First-principles data

Task: estimate the r²SCAN result for Be2ZrH in #187.
Answer: phonon-limited resistivity at 300 K 13.6 μΩ cm

Task: estimate the isotropic Eliashberg theory in PBEsol result for Ca2Pd2Cd in Immm.
Answer: superconducting temperature by isotropic Eliashberg theory 0.0 K

Q: What does r²SCAN give for NaAuSb in F-43m?
A: The share of sunlight that a flat surface absorbs is 44 %, the plasmonic quality −ε1/ε2 at 633 nm is 0.97, the reflectance at 633 nm is 57 %, the transmittance of daylight through a film 10 nm thick is 70 %, the contrast of the reflectance between polarisations at 633 nm is 0 points and the ratio of the second-greatest to the greatest of the three principal plasma energies is 1.

Q: What does r²SCAN, calibrated give for Fe3Si in #221 (element: Fe)?
A: The isomer shift of ⁵⁷Fe is 0.15 mm/s.

Q: What does r²SCAN+rVV10 give for NbO4Cl in #1?
A: The calculated least direct gap is 2.13 eV.

Q: What does r²SCAN give for ReMo2Ta5 in #99?
A: The formation energy is -0.26 eV per atom.

Task: estimate the r²SCAN, of the electrons alone, at long wavelengths result for GeS2 in #122.
Answer: refractive index 2.306 and birefringence 0.045
Measurements on GeS2 (amorphous) find a refractive index of 2.2 (at 589 nm).

Task: estimate the GGA-PBEsol result for (H3O)MgF3 in R3.
Answer: calculated least direct gap 6.67 eV